PET-MAD-S 1.6 (machine-learned potential) gives a sheet of HfSn2Te5Se an energy of mixing from HfSn2Se6 and HfSn2Te6 as such sheets of -10.33 meV/atom.